First-principles data

Ca3BiO3Cl3 (Pnma); DFT (r2SCAN); distance between the nearest bismuth and oxygen atoms 2.09 Å; distance between the nearest calcium and oxygen atoms 2.25 Å; distance between the nearest calcium and chlorine atoms 2.73 Å
Th4CmO10 (I4/mmm); DFT (r2SCAN); absolute local spin moment on curium including SOC 5.68 μB
Pt6CdSn (P4/mmm); DFT (r2SCAN); DOS at EF 0.75 per eV per atom
K2MgMo2O8·2H2O (P-1); DFT (r2SCAN); occupation n_3p per K atom 6.0; K 3p-band center vs. VBM (occupied states) -10.47 eV; occupation n_4d per Mo atom 3.5; Mo 4d-band center vs. VBM (occupied states) -3.12 eV; occupation n_2p per O atom 4.9; O 2p-band center vs. VBM (occupied states) -1.71 eV